DFT results

When FeCoSn2 [P2/m] is calculated with r2SCAN, the shear modulus is 57.9 GPa, the Young's modulus is 147 GPa, the Poisson ratio is 0.27, the density is 8.26 g/cm³, the hydrostatic bulk modulus is 107 GPa and the universal anisotropy index is 0.27. We ran r2SCAN+rVV10 on PdSnSe4 [P2/m, monoclinic] and found that its shear modulus is 21.2 GPa, its Young's modulus is 53.9 GPa, its Poisson ratio is 0.27, its density is 6.48 g/cm³, its hydrostatic bulk modulus is 26.8 GPa and its universal anisotropy index is 5.4. We ran r2SCAN+rVV10 on palladium monotelluride [R-3m, rhombohedral] and found that its shear modulus is 16.8 GPa, its Young's modulus is 46.1 GPa, its Poisson ratio is 0.38, its density is 8.58 g/cm³, its hydrostatic bulk modulus is 58.2 GPa and its universal anisotropy index is 1.5. In experiments on PdTe (kotulskite, nickeline type, P63/mmc), the density is 9.18 g/cm³. We ran r2SCAN+rVV10 on NbMo2Se2S4 [R3m] and found that its shear modulus is 33.2 GPa, its Young's modulus is 82.7 GPa, its Poisson ratio is 0.24, its density is 5.44 g/cm³, its hydrostatic bulk modulus is 39.9 GPa and its universal anisotropy index is 5.0.